DFT results

strontium scandate [Fd-3m, no. 227], neutral vacancy on the Sr sublattice, 56-atom simulation cell
functional: PBEsol
mean outward relaxation of the nearest neighbours around the defect: 0.025 angstrom
largest atomic shift in the host crystal: 0.071 angstrom